Calculated properties

compound & case & method & remark & result \\
\hline
GaN & complex of a Mn atom occupying a Ga lattice site and a B atom occupying a Ga lattice site, charge 0, C1 symmetry, local vibrational mode: the 3rd highest of 9 & DFT-r2SCAN & may lie within the host's longitudinal optical band & tilt of the defect B atom's oscillation direction away from the c-axis 24 degrees \\
CuAu-I ordered In$_{0.5}$Ga$_{0.5}$As & complex of a C atom occupying an As lattice site and a C atom occupying an As lattice site, In and Ga in alternate (001) planes (the real alloy is mostly random), charge +2, C1 symmetry, local vibrational mode: the 4th highest of 4 found about its light atoms & DFT-r2SCAN & may lie within the host's longitudinal optical band & vibration angle from the c-axis for the other defect C atom 49 degrees \\